Simulation summary

| Compound | Symmetry | Method | avg. Im ε_inter for λ from 800 to 2500 nm |
|---|---|---|---|
| Sc3HfZn4 | P4/mmm | r²SCAN | 16 |
| Ir2AuB2 | I4/mmm | r²SCAN | 22 |
| RhPdSn6 | C2/m | r²SCAN | 65 |
| MgPd5As2 | C2/m | r²SCAN | 40 |
| LaIr2Al10 | Cmcm | r²SCAN | 41 |
| Co2AuZn3 | Cmmm | r²SCAN | 20 |
| LaPtGa6 | P4/mmm | r²SCAN | 38 |
| Y8GeTe4S3 | R-3m | r²SCAN+rVV10 | 16 |